According to ωB97X-D3(BJ), the gas-phase silylation Pt(MeCp)(CH3)3 + Si2Cl6 → Pt(SiCl3)(MeCp)(CH3)2 + SiCl3CH3 has a Pt–C bond distance (reacting bond, first reactant) of 2.05 angstrom, a Mayer's bond order for the reacting platinum-carbon bond in the first-listed reactant of 0.95, an atomic charge of Pt in the first reactant from Hirshfeld population analysis of 0.49 e, a d(Si–Si) of the reacting bond in the second reactant of 2.31 angstrom, a Mayer bond order for the Si-Si bond of the second reactant that undergoes reaction of 0.90 and a Si Hirshfeld charge (reaction site, second reactant) of 0.24 e.